| formula | case | method | remark | d(Ge–S) between the attacked and leaving atoms [angstrom] | Ge–O distance (attacked atom to the molecule's O) [angstrom] | r(O_mol···H_transferred) [angstrom] | distance between the leaving-group sulfur and the transferring hydrogen [angstrom] |
|---|---|---|---|---|---|---|---|
| GeS2 glass | reaction Ge-S + H2O → Ge-OH + H-S of one molecule with one Ge-S bond, reaction product at one 2.15 Å bond chosen for a low-energy saddle point, where the attacked Ge had 3 S neighbours and the leaving S had 2 Ge, its other bond lying at 105° to this one | r2SCAN+rVV10 | a learned potential made the glass; the attacked bond doesn't fully break | 2.36 | 1.76 | 2.64 | 1.36 |